Calculated properties

At the HSE06 hybrid DFT level, ordered Cd₀.₅Hg₀.₅Se (#8) (under biaxial strain of -1.5% in the (001) plane) shows a theoretical band gap of 0.67 eV.
At the vdW-DF-cx level, TiPd₂Sn (#123) shows a theoretical band gap of 0.00 eV.